[a hydrogen-like model (on r2SCAN+rVV10's band mass)] MgCdZn2Se4 (No. 121), Ga interstitial (remark: a hydrogen-like estimate): donor level below the CBM = 0.03 eV
[HSE] SeOF2 (No. 4): theoretical minimum vertical gap between the valence and conduction bands = 5.96 eV
[RPBE against the same structure relaxed again] DyTl (No. 221), compare: structure: E − E_ref (RPBE, ref: lower-energy structure in the trial report) = -16 meV atom⁻¹
[r2SCAN+rVV10, against HSE06's band edges] BiS2 (No. 12), vanadium substituting for Bi: donor level below the CBM = 1.55 eV, acceptor level above the VBM = 0.89 eV, min(ET − EV, EC − ET) for the deepest defect level = 0.80 eV